DFT results

[HSE06 hybrid DFT] BaTe2O6 (space group P21/m): theoretical largest energy gap near the Fermi level = 3.330 eV, theoretical energy gap between occupied and unoccupied states = 3.330 eV